| formula | symmetry | system | functional | remark | result | measured |
|---|---|---|---|---|---|---|
| AgGaGeSeS3 | P1 | on the lattice of NaGaGeSeS3 | DFT (PBEsol) | - | lowest optical phonon at the zone centre (negative if imaginary) 35.71 cm⁻¹; mean electronic relative permittivity 6.966; long-wavelength refractive index (mean over directions) 2.639 | - |
| tetragonal AgAlTe₂ | P4̄m2, no. 115 | - | ωB97X | without LO-TO splitting | highest zone-center phonon frequency 357 cm⁻¹ | - |
| tetragonal ZrTaN | P4/nmm, no. 129 | - | DFT (PBEsol) | - | resistivity times mean free path, ρλ (along c) 16.32 10⁻¹⁶ Ω m² | - |
| hexagonal Pt₂Zn₄AlSi | P6̄m2, no. 187 | - | LDA (VWN) | - | density of states within about 0.2 eV of the Fermi level 0.162 states/eV per atom | - |
| cubic KNbF₆ | Fm3̄m, no. 225 | - | HSE06 hybrid DFT | - | density 2.152 g/cm³; mean distance to the nearest neighbour 1.992 Å; lattice constant a 9.122 Å; mean distance from the K site to its 6 nearest neighbours 2.665 Å | - |
| tetragonal MgCu₂VTe₄ | I4̄2m, no. 121 | - | r2SCAN+rVV10 | - | net magnetic moment 0.13 μB per atom | - |
| cubic Ni₂P | Fm3̄m, no. 225 | - | HSE06 hybrid DFT | doubtful: it includes the strain energy of another functional's geometry | formation energy -0.48 eV per atom | Ni2P (P-62m): formation enthalpy -44 kcal/mol, or -0.636 eV/atom (298 K) |
| orthorhombic YNiGe₂ | Amm2, no. 38 | - | r2SCAN meta-GGA | without LO-TO splitting | highest zone-center phonon frequency 347 cm⁻¹ | - |
| rhombohedral HfTeH₂ | R3m, no. 160 | - | DFT (PBEsol) | - | bulk modulus 100 GPa | - |
| tetragonal AlB₂N₂P | I4̄m2, no. 119 | - | DFT-LDA | - | calculated smallest direct gap 1.336 eV | - |
| ZrTaAlC | P-6m2 | - | DFT (PBEsol) | - | transverse speed of sound in a polycrystal 3.607 km/s; elastic Debye temperature 478.6 K | - |
| orthorhombic Cd₃STe₂ | Imm2, no. 44 | - | Stillinger-Weber (force field) | - | lowest optical phonon at the zone centre (negative if imaginary) 68.35 cm⁻¹ | - |